The (010) surface of Ti2FeSi2 in C2/m, monoclinic (7.5 Å film) was studied in HSE06, where its calculated electronic band gap equals 0.00 eV. The (110) surface of SnTiS3Se in Imm2, orthorhombic (5.0 Å film) was studied in r²SCAN, where its average nearest-neighbor distance ⟨d_NN⟩ equals 2.367 angstrom, its distance between the top and bottom atomic planes of the slab equals 3.900 angstrom and its separation of the closest pair of atoms equals 2.250 angstrom.